Simulation summary

Within r²SCAN+rVV10, Ba2RhN [I-42d] is found to have a density of 5.49 g/cm³.
La3Ce2NpN6 [C2/m] was studied in r²SCAN, where its states at Fermi level with spin-orbit coupling equals 0.49 per eV per atom.